Simulation summary

Compound  Symmetry  Case  Functional  Remark  Lowest optical phonon at the zone centre (negative if imaginary) [cm⁻¹]
LiBaAs  P-6m2  -2.4% biaxial strain in the (0001) plane  SevenNet-l3i5 (machine-learned potential)  -  67.36
Ca$_3$ZnCu$_2$O$_6$  P2/m  -  SevenNet-0 (machine-learned potential)  -  30.59
In$_2$GaPAs$_2$  Cm  -  SevenNet-l3i5 (machine-learned potential)  -  67.64
La$_2$MoFeSn$_2$  P-4m2  -  SevenNet-0 (machine-learned potential)  -  -43.09
Li$_3$Ag  Fm-3m  +0.8% biaxial strain in the (001) plane  MACE-MPA-0 (machine-learned potential)  -  148.9
ordered Ge$_{0.375}$Si$_{0.625}$  Pmm2  -  SevenNet-0 (machine-learned potential)  -  95.56
GeSi$_2$  I-4m2  -1% uniaxial strain along [001]  GFN1-xTB (tight binding)  -  81.41
Ag$_2$MnSi  Fm-3m  -  GGA-PBEsol  -  117.9
Tl2ClI  -  sheet, +3% biaxial strain in its plane  GGA-PBE  -  -50.06
4H-Ge  P63/mmc  -1.5% biaxial strain in the (0001) plane  GGA-PBEsol  -  46.27
beta-quartz silica  -  -1.5% biaxial strain in the (10-10) plane  non-SCC DFTB (tight binding)  -  -85.19
ZnSnPAs  Pmm2  -  r²SCAN  -  71.95
Fe$_2$CoMn  R3m  -  PET-OMat-S (machine-learned potential)  -  120.8
ordered Cs$_{0.5}$Rb$_{0.5}$  P4/mmm  -2.4% biaxial strain in the (001) plane  GGA-PBE  -  33.66
AgPSe$_2$  C2/m  -  MACE-MPA-0 (machine-learned potential)  doubtful: it relaxed to a cell whose proportions differ from the given one's by over 8%  31.06
B$_5$P$_3$N$_2$  R3m  -  GFN1-xTB (tight binding)  -  150.7